Computed values

Crystal & Case & Functional & Remark & Segregation energy from the same sort of site in bulk Al3Sc (negative if bound) (most stable site) [eV] \\
\hline
interstitial H at the Σ5 (310)[001] symmetric tilt grain boundary in L12 Al3Sc & 0.95 solute atoms per nm² & PBEsol & not checked against measurements & -0.71 \\